At the r2SCAN meta-GGA level, an O atom (bonded to 3 Ga; 3.74 Å from the defect) at interstitial H (charge -1; as H on metal; nearest metals Ga at 1.6 Å, Ga at 2.7 Å, Ga at 3.2 Å, Ga at 3.2 Å and Zn at 3.4 Å) in amorphous Ga-Zn oxide (Ga:Zn = 5:1) (remark: such values missed their lab check; a learned potential made the glass; usually not the lowest form at this charge; includes a lasting rearrangement of the glass) shows a quadrupole coupling C_Q of ¹⁷O of 5.27 MHz and a field-gradient asymmetry η of 0.30.